First-principles data

r²SCAN predicts that the wurtzite boron phosphide (11-20) surface (4.7 Å thick film) has an E_vac − E_VBM of 5.94 eV.

rSCAN gives the cubic magnesium germanide (111) surface (11.1 Å thick film) a CBM depth below vacuum of 2.67 eV.

GGA-PBEsol gives the beta-thorium(IV) chloride (110) surface (11.9 Å thick film) a surface energy σ of 0.28 J/m^2.

GGA-PBEsol gives the HgCdSTe (11-20) surface (P3m1, No. 156) (6.7 Å thick film) a theoretical lowest direct band-gap energy E_dir of 1.310 eV.

GGA-PBEsol predicts that Al substituting for Si (site 6 of 6) in Si6CGe5 (P3m1) (1 in 18) has a lattice constant a of 3.786 Å, a unit-cell edge length c of 18.79 Å, a mean distance between the dopant and its 4 nearest neighbours of 2.414 Å and a change in cell volume per atom of 0.423 %.

PET-OMAD-S (machine-learned potential) gives D019 Rh3Mo a formation enthalpy of -0.28 eV atom⁻¹.

PW91 predicts that the C11b niobium disilicide (001) surface (16.3 Å thick film) has a work function φ of 4.28 eV. In experiments on NbSi2 (P6222), the work function is 4.34 eV.

PBEsol+D3 gives the Cd4BeSe2Te3 (010) surface (Cm, No. 8) (8.7 Å thick film) a theoretical lowest direct band-gap energy E_dir of 1.616 eV.

GGA-PBEsol predicts that the MnP-type SnPd (001) surface (6.3 Å thick film) has an average DOS within approximately ±0.2 eV of the Fermi level of 0.524 states/eV per atom.

PET-MAD-S 1.6+D3(BJ) (machine-learned potential) predicts that Ag2La6SiGeS14 (P3, No. 143) has a K0 of 65 GPa.

GGA-PBE gives Hf_Zr in zirconium oxide (Ccce, No. 68) (+1.5% (110) epitaxial strain, dopant fraction 1/8) a lattice constant a of 5.084 Å, a unit-cell parameter b of 5.200 Å, a unit-cell edge length c of 5.359 Å, a mean distance between the dopant and its 4 nearest neighbours of 2.070 Å and a change in cell volume per atom of -0.088 %.

GGA-PBEsol gives the Al2Co (11-20) surface (P-3m1, No. 164) (4.1 Å thick film) a ⟨dNN⟩ of 2.366 Å, a film thickness (nucleus to nucleus) of 2.906 Å and a smallest interatomic separation of 2.177 Å.

rev-vdW-DF2 gives a sheet of 2H-MoTe2 (P63/mmc) (4 layers) an E_vac − E_VBM of 4.99 eV. In experiments on MoTe2 (P63/mmc), the ionisation energy is 4.9 eV ((0001) face, photoemission).

revPBE predicts that the hexagonal close-packed zinc (0001) surface (16.2 Å thick film) (remark: doubtful: it includes the strain energy of another functional's geometry) has a surface energy σ of 0.11 J/m^2. Experiment gives it a surface energy of 0.4 J/m² (single crystal, (0001) face, 298 K, approximate value, cleavage).

PBE+D3(BJ) predicts that V_In^× in AlIn2As3 (I-4m2, No. 119) (30-atom cell, chemical potentials of the pure elements) (remark: doubtful: it includes the strain energy of another functional's geometry) has a formation energy E_f of 3.56 eV.

GGA-PBEsol gives the (100) surface of Fe3Ni2 (C2/m) (11.3 Å film) a surface energy σ of 2.45 J/m^2.